DFT results

GGA-PBEsol predicts that AgCuF3(100) (space group #62) (8.3 Å film) has a workfunction of 6.35 eV.
GGA-PBEsol predicts that Ag2Pt7(0001) (space group #162) (20.7 Å film) has a workfunction of 5.78 eV.
r²SCAN gives the (001) surface of Au5Sn4 (space group I4/m) (6.1 Å film) (remark: doubtful: the k-mesh, or the interpolation on it, may be too coarse) a workfunction of 4.58 eV.
GGA-PBEsol predicts that Sc3Te4(001) (space group #12) (12.6 Å film) has a workfunction of 4.67 eV.
HSE gives Hf4Se(100) (space group #122) (8.2 Å film) a workfunction of 3.23 eV.
GGA-PBEsol predicts that CuIn2La(110) (space group #63) (8.3 Å film) has a workfunction of 4.17 eV.
r²SCAN gives Au4Ta(110) (space group #139) (8.2 Å film) a workfunction of 4.76 eV.
rev-vdW-DF2 gives the (110) surface of TaCuZn2 (space group P4mm) (7.9 Å film) a workfunction of 4.55 eV.